Calculated properties

- the reaction WOCl4* → WCl4* + O* on Si-terminated tetragonal WSi2(112) precovered with 14.5 Si per nm², 1.24 nm² cell: RPBE//rev-vdW-DF2 (remark: this method puts whole depositions too far uphill; the surface itself rearranges; the layer rearranges into a lower form than its reference; an adsorbed state may be short-lived; the search may have missed a lower arrangement of the layer) reaction energy (each species adsorbed separately) -1.36 eV
- amorphous GeSe$_{2}$ network, reaction Ge-Se + HBr → Ge-Br + H-Se of one molecule with one Ge-Se bond, attack on the Ge of an GeSe4 unit at one 2.39 Å bond chosen for a low saddle point, leaving Se shared by 2 Ge with a bridging angle of 103°: r²SCAN on r²SCAN+rVV10 geometries (remark: the same calculation in r2SCAN+rVV10 missed its lab check on reaction energies; a learned potential made the glass; counted from a lower form of the glass) reaction energy (from the free gas and the empty glass, negative if favourable) 0.25 eV
- β-Si$_{3}$N$_{4}$(0001) with surface densities of 6.0 NH$_{2}$/nm² and 6.0 NH/nm², etch step (*N)SiF3 + HF(g) + HF(g) → *NH + HF(g) + SiF4(g) (HF breaking the last Si-N back bond, with a second HF as the proton's relay; once the site has reacted with 2 HF; the site also has a dative bond), 1.50 nm² slab cell: ωB97M-V//r²SCAN+rVV10 with a CCSD(T) cluster correction (remark: not checked against measurements; the reference surface relaxed to a lower form) reaction energy (from the separated reactants to the separated products) -0.72 eV, reaction energy (from the separated reactants to the adsorbed products, before desorption) -1.92 eV, desorption energy of both gaseous products 1.20 eV
- amorphous ZnSnO3, reaction Sn-O + HF → Sn-F + H-O of one molecule with one Sn-O bond, at one 2.05 Å bond picked for a low transition state, with the attacked Sn bonded to 6 O, and the leaving O to 3 Sn at angles of 109° and 144° to the bond: r²SCAN on r²SCAN+rVV10 geometries (remark: the same calculation in r2SCAN+rVV10 missed its lab check on reaction energies; a learned potential made the glass; other bonds change too; the search is unsure in glasses with a metal; the attacked bond doesn't fully break; the energy may include a settling of the glass) reaction energy (from the free gas and the empty glass, negative if favourable) 0.07 eV
- Cl abstraction from adsorbed SiCl$_{3}$OC(CH$_{3}$)(CHC(CH$_{3}$)(O)) to give adsorbed SiCl$_{2}$OC(CH$_{3}$)(CHC(CH$_{3}$)(O)) and adsorbed Cl on the Ni/Si-terminated NiSi(010) surface (axes b < a < c): optB88-vdW//rev-vdW-DF2 (remark: not checked against measurements; a lower, chelated state may have been missed) reaction energy (each species adsorbed separately) -1.04 eV
- reaction Ru(EtCp)* + H* → Ru* + EtCpH* on Al/Ru-terminated RuAl(110), EtCpH: 1-ethylcyclopentadiene: rev-vdW-DF2 (remark: this method puts whole depositions too far uphill) reaction energy (each species adsorbed separately) 1.32 eV
- TaBr* dissociation to Ta* + Br* on Al-terminated Al$_{3}$Ta(110) at a preadsorbed I density of 2.9 nm⁻², slab cell with a surface area of 1.4 nm²: optB88-vdW//rev-vdW-DF2 (remark: this method puts whole depositions too far uphill; an adsorbed state may be short-lived) reaction energy (each species adsorbed separately) 0.10 eV
- ligand dissociation step Ir(acac)* → Ir* + acac* on an Ir(100) slab, acac: acetylacetonate: rev-vdW-DF2 (remark: this method puts whole depositions too far uphill) reaction energy (each species adsorbed separately) 0.09 eV
- the reaction Sc(Me-amd)Cp2* → Sc(Me-amd)(Cp)* + (Cp)* on Sc/Si-terminated ScSi(010) (axes c < a < b), Me-amd: N,N'-dimethylacetamidinate: r²SCAN+rVV10//rev-vdW-DF2 (remark: this method puts whole depositions too far uphill; an adsorbate's ring lies on the surface, and has nearly left its metal) reaction energy (each species adsorbed separately) -0.68 eV
- reaction Al(CH3)(Cp)* → Al(CH3)* + (Cp)* on Al-terminated Ni2Al3(10-11): r²SCAN+rVV10//rev-vdW-DF2 (remark: this method puts whole depositions too far uphill) reaction energy (each species adsorbed separately) -0.94 eV
- reaction AlH3(N(CH3)3)* → AlH3* + N(CH3)3* on Al/Cu-terminated θ-CuAl2(101): rev-vdW-DF2 (remark: this method puts whole depositions too far uphill; a bond is so stretched that an adsorbate may be little more than its pieces) reaction energy (each species adsorbed separately) -0.05 eV
- hydrogenated amorphous silicon carbide (a-SiC:H, 42 at.% H, Si$_{40}$C$_{44}$H$_{60}$ cell), reaction Si-CH3 + H2S → Si-SH + CH4 of one molecule with one Si-CH3 bond, single reactive Si–C bond (1.87 Å, chosen for low TS energy), attacked Si coordinated to 1 H and 3 C, leaving C coordinated to 3 H and 1 Si, making 107°, 112° and 114° with the bond: r²SCAN+rVV10 (remark: this method missed its lab check on reaction energies; the glass is a bond-switching model) reaction energy (from the free gas and the empty glass, with the by-product removed to the gas, negative if favourable) -0.82 eV